First-principles data

formula  symmetry  theory  remark  result
CrTiV₂  Immm  DFT (r2SCAN)  -  maximum local magnetic moment 1.47 μB; saturation magnetic polarisation J_s 0.00 T; Fermi-level spin polarization magnitude 0.00 %; magnetic energy difference ΔE = E_other − E_FM (lowest-energy other order) -25 meV per magnetic atom
Al₂O₅V  C2/c  r2SCANh  -  maximum local magnetic moment 0.79 μB; saturation magnetic polarisation J_s 0.00 T; magnetic energy difference ΔE = E_other − E_FM (lowest-energy other order) -2 meV per magnetic atom
SbSc₅Zn₂  Cmcm  DFT (r2SCAN)  the magnetic order is undecided  maximum local magnetic moment 0.24 μB; saturation magnetic polarisation J_s 0.10 T; Fermi-level spin polarization magnitude 18 %; magnetic energy difference ΔE = E_other − E_FM (lowest-energy other order) 3 meV per magnetic atom
O₁₁Sr₄V₄  Pm  DFT (r2SCAN)  -  maximum local magnetic moment 1.09 μB; saturation magnetic polarisation J_s 0.00 T; magnetic energy difference ΔE = E_other − E_FM (lowest-energy other order) -6 meV per magnetic atom
Ca8Fe5Al3O20  P1  r2SCAN+U  -  maximum local magnetic moment 3.93 μB; saturation magnetic polarisation J_s 0.00 T; magnetic energy difference ΔE = E_other − E_FM (lowest-energy other order) -122 meV per magnetic atom
Cr6O11  P-1  DFT (r2SCAN)  -  maximum local magnetic moment 2.09 μB; saturation magnetic polarisation J_s 1.00 T; magnetic energy difference ΔE = E_other − E_FM (lowest-energy other order) 16 meV per magnetic atom
Pr4Bi3  I-43d  r2SCAN+rVV10  4f moments left out  maximum local magnetic moment 0.27 μB; saturation magnetic polarisation J_s 0.12 T; Fermi-level spin polarization magnitude 17 %; magnetic energy difference ΔE = E_other − E_FM (lowest-energy other order) 8 meV per magnetic atom
LaMnN₃  C2/m  DFT (r2SCAN)  -  maximum local magnetic moment 2.65 μB; saturation magnetic polarisation J_s 0.00 T; magnetic energy difference ΔE = E_other − E_FM (lowest-energy other order) -348 meV per magnetic atom
Li₂O₆Ti₃  Fddd  DFT (r2SCAN)  the magnetic order is undecided  maximum local magnetic moment 0.41 μB; saturation magnetic polarisation J_s 0.20 T; Fermi-level spin polarization magnitude 39 %; magnetic energy difference ΔE = E_other − E_FM (lowest-energy other order) 0.0 meV per magnetic atom
Na2FeF5  C2/c  r2SCAN+U  -  maximum local magnetic moment 4.06 μB; saturation magnetic polarisation J_s 0.00 T; magnetic energy difference ΔE = E_other − E_FM (lowest-energy other order) -20 meV per magnetic atom
EuFMnSb  P4/nmm  DFT (r2SCAN)  the magnetic order is undecided  maximum local magnetic moment 6.73 μB; saturation magnetic polarisation J_s 0.00 T; magnetic energy difference ΔE = E_other − E_FM (lowest-energy other order) -163 meV per magnetic atom
BaFMnP  P4/nmm  hybrid DFT (HSE06)  -  maximum local magnetic moment 4.17 μB; saturation magnetic polarisation J_s 0.00 T; magnetic energy difference ΔE = E_other − E_FM (lowest-energy other order) -345 meV per magnetic atom
tetragonal BMn₂  -  DFT (r2SCAN)  -  maximum local magnetic moment 2.62 μB; saturation magnetic polarisation J_s 0.03 T; Fermi-level spin polarization magnitude 39 %; magnetic energy difference ΔE = E_other − E_FM (lowest-energy other order) -277 meV per magnetic atom
Ce₃SbTe₂  Immm  r2SCAN+rVV10  -  maximum local magnetic moment 1.12 μB; saturation magnetic polarisation J_s 0.00 T; Fermi-level spin polarization magnitude 0.00 %; magnetic energy difference ΔE = E_other − E_FM (lowest-energy other order) -32 meV per magnetic atom
FeMg₃₀O₃₂Pb  P4/mmm  r2SCAN+U  -  maximum local magnetic moment 3.28 μB; saturation magnetic polarisation J_s 0.00 T; magnetic energy difference ΔE = E_other − E_FM (lowest-energy other order) -3 meV per magnetic atom
Cu2ScO4  C2/c  r2SCAN+U  -  maximum local magnetic moment 0.63 μB; saturation magnetic polarisation J_s 0.00 T; magnetic energy difference ΔE = E_other − E_FM (lowest-energy other order) -5 meV per magnetic atom